formula, case, theory, remark, segregation energy at the preferred site with respect to the substitutional position in bulk Ir (negative = exothermic) [eV]
Th at the Σ5 (310)[001] symmetric tilt grain boundary in fcc Ir, one solute atom per 0.94 nm², DFT (PBEsol), the same calculation in r2SCAN missed its lab check, -3.90